DFT results

NaLiB2O4 (I-4), I-4 order with 33% unlike pairs by LAK (remark: doubtful: it includes the strain energy of another functional's geometry) → energy relative to the I-4 ordering with 100% unlike pairs -2.633 meV per atom